DFT results

r2SCAN meta-GGA run on luzonite-type Ga3AlAs4, W_Al, ordered phase of the alloy (remark: this charge state isn't settled) finished: QTAIM charge of the W atom with the defect in the 0 charge state = 0.88 e